DFT results

## Zr₂Ti₂GeSi (P4mm, No. 99), aluminum dopant on a silicon site (AlSi), 1/4 substitution
HSE06 results
density of states within about 0.4 eV of the Fermi energy: 0.662 states/eV per atom

## Ag₂CdGeSe₃Te (Amm2, No. 38)
PBEsol results
formation energy from the elements: -0.18 eV/atom

## AcScTeO₆(11-20) surface (P312, No. 149), film thickness 10.7 Å
PBEsol results
surface energy σ: 1.21 J/m2

## BaAgSn (P4/nmm, No. 129), neutral barium monovacancy (VBa), 24 atoms per supercell
optB88-vdW results
density of states within about 0.4 eV of the Fermi energy: 0.718 states/eV per atom